crystal	system	theory	remark	result
bare TiN(100)	ordered monolayer of the thiol C18H38S (R-SH → RS* + ½ H2, R = octadecyl)	r²SCAN+rVV10 on rev-vdW-DF2 geometries	not checked against measurements; a small difference, which magnifies errors	reaction energy per added molecule (on going from 3.20 to 3.74 per nm², negative if favourable) -2.3 eV; reaction energy per added molecule (on going from 3.74 to 4.48 per nm², negative if favourable) -3.4 eV
OH-terminated amorphous HfO2 (6.7 OH nm⁻²)	inhibitor layer of HCOOH (bound by HCOOH + OH* → CHO2* + H2O), 1.19 nm² surface unit cell	HSE06-D3(BJ)//r²SCAN+rVV10	r2SCAN+rVV10 missed its lab check on layers' densities and losses; one patch of a glass that a learned potential made	reaction energy per added molecule (from 5 to 5.9 per nm²) -0.12 eV; reaction energy per added molecule (from 5.9 to 6.7 per nm²) 0.33 eV